WHfS2Te2 (space group P-6m2), -1% (0001) biaxial strain
functional: rev-vdW-DF2
lattice constant a: 3.487 Å
lattice constant c: 13.16 Å
density: 8.167 g/cm³
mean distance to the nearest neighbour: 2.644 Å
shortest distance from Hf to its first shell of neighbours: 2.556 Å
longest distance from Hf to its first shell of neighbours: 2.556 Å

NaInO2 (space group R-3m), +1.6% biaxial strain in the (0001) plane
functional: DFT-PBE
lattice constant a: 3.338 Å
lattice constant c: 16.46 Å
density: 5.325 g/cm³
mean distance to the nearest neighbour: 2.312 Å
shortest distance from O to its first shell of neighbours: 2.252 Å
longest distance from O to its first shell of neighbours: 2.491 Å
experiment: unstrained NaInO2 (CsCl2I type, R-3m): a = 3.235, c = 16.35 Å